Computed values

With DD-PBE0 on HSE06 geometries, we obtain for the (Au_Si–F_i) defect complex in diamond cubic elemental silicon (charge 0, spin 1, about Cs symmetry, nucleus: Si with 3 Si at 2.33 to 2.34 Å and 1 Au at 2.43 Å, with the most spin, mean of 3 alike) (remark: the ground state is unsure; the isotropic part lacks core polarization) a ²⁹Si a_iso of -40.2 MHz and an anisotropic part b of the silicon-29 hyperfine interaction (where A∥ = a + 2b) of -15.9 MHz.